| Crystal | Case | Method | Remark | log10(A / s⁻¹) for the reaction from the adsorbed state at 250 °C | log10(k/s⁻¹) from the adsorbed state at 250 °C |
|---|---|---|---|---|---|
| methylated amorphous SiO₂ with 2.8 Si-CH₃/nm² and 1.4 OH/nm² (model of SiOCH) | reaction benzaldehyde → C7H6O(CH3)* (in which the surface's Si-C bond parts, with what it took from the surface in brackets), 1.45 nm² surface unit cell, gas-phase pressure of 10 Pa | transition-state theory on r²SCAN+rVV10 | this method missed its lab check on sticking probabilities; a lower, reacted state exists; one patch of a glass that a learned potential made; the slab may have a lower form; with estimated vibrations | 12.2 | -15.9 |